When H outdiffusion at Rh(211) (stepped surface) (the most weakly bound atom of an adsorbed layer of 15.5 H atoms/nm² (11 per cell), with the others left on the surface, from its most stable site 2.15 to 4.3 Å deep to that up to 2.15 Å deep, no tunneling) is calculated with BEEF-vdW + harmonic transition-state theory on rescaled rev-vdW-DF2 geometries and vibrations (remark: not checked against measurements), the log₁₀(k/s⁻¹) at 200 °C is 8.3, the log₁₀(k/s⁻¹) at 300 °C is 9.0 and the log₁₀(k/s⁻¹) at 400 °C is 9.6.

We ran r²SCAN+rVV10 + harmonic transition-state theory on rescaled rev-vdW-DF2 geometries and vibrations on O diffusion toward the bulk at the Ru(10-11) surface (1.5 O atoms/nm², from its most stable site up to 2.15 Å deep to that 2.15 to 4.3 Å deep) (remark: the same calculation in rev-vdW-DF2 missed its lab check) and found that its log₁₀(k/s⁻¹) at 200 °C is -12.2, its log₁₀(k/s⁻¹) at 300 °C is -7.8 and its log₁₀(k/s⁻¹) at 400 °C is -4.7.

We ran transition-state theory on r²SCAN+rVV10 on the reaction Ga-O + CH3OH → Ga-OCH3 + H-O of one molecule with one Ga-O bond in InGaZnO4 (amorphous) (at one 1.84 Å bond picked for a low product, with the attacked Ga bonded to 4 O, and the leaving O to 2 Ga and 1 Zn at angles of 111° and 123° to the bond) (remark: not checked against measurements; a learned potential made the glass; other bonds change too; may be several orders of magnitude too high; the search is unsure in glasses with a metal; includes the molecule's move from another atom, where it may react more easily; rough, as the saddle's unstable mode wasn't resolved; no tunnelling or back reaction) and found that its log₁₀ k (k in s⁻¹, from the reactant complex, 25 °C) is 0.9.

When inward diffusion of C at the Sc-terminated ScSi(010) surface (axes c < a < b, 1.7 C atoms/nm², from its most stable site on the surface to that up to 2.15 Å deep) is calculated with BEEF-vdW + harmonic transition-state theory on rescaled rev-vdW-DF2 geometries and vibrations (remark: not checked against measurements; run without spin, though it may be magnetic), the log₁₀(k/s⁻¹) at 200 °C is 5.1, the log₁₀(k/s⁻¹) at 300 °C is 6.5 and the log₁₀(k/s⁻¹) at 400 °C is 7.4.

We ran BEEF-vdW + harmonic transition-state theory on rescaled rev-vdW-DF2 geometries and vibrations on inward diffusion of C at the Al-terminated γ-TiAl(110) surface (indices of the four-atom cell, 1.5 C atoms/nm², from its most stable site on the surface to that up to 2.15 Å deep) (remark: not checked against measurements) and found that its log₁₀(k/s⁻¹) at 200 °C is -1.7, its log₁₀(k/s⁻¹) at 300 °C is 0.9 and its log₁₀(k/s⁻¹) at 400 °C is 2.7.

We ran RPBE + harmonic transition-state theory on rescaled rev-vdW-DF2 geometries and vibrations on inward N diffusion at the C54 TiSi2(131) surface with Si/Ti termination (axes a < b < c, the most weakly bound atom of an adsorbed layer of 9.5 N atoms/nm² (7 per cell), with the others left on the surface, from its most stable site on the surface to that up to 2.15 Å deep) (remark: not checked against measurements; the layer reconstructs the surface, and other reconstructions may be lower; a lower route may have been missed) and found that its log₁₀(k/s⁻¹) at 200 °C is -6.0, its log₁₀(k/s⁻¹) at 300 °C is -2.6 and its log₁₀(k/s⁻¹) at 400 °C is -0.3.

When inward diffusion of F at the Ni/Si-terminated NiSi(010) surface (axes b < a < c, the most weakly bound atom of an adsorbed layer of 5.2 F atoms/nm² (3 per cell), with the others left on the surface, from its most stable site on the surface to that up to 2.15 Å deep) is calculated with RPBE + harmonic transition-state theory on rescaled rev-vdW-DF2 geometries and vibrations (remark: not checked against measurements; rough, as the saddle is mainly a motion of other atoms; the saddle leads to a state with a displaced host atom), the log₁₀(k/s⁻¹) at 200 °C is -30.4, the log₁₀(k/s⁻¹) at 300 °C is -22.9 and the log₁₀(k/s⁻¹) at 400 °C is -17.6.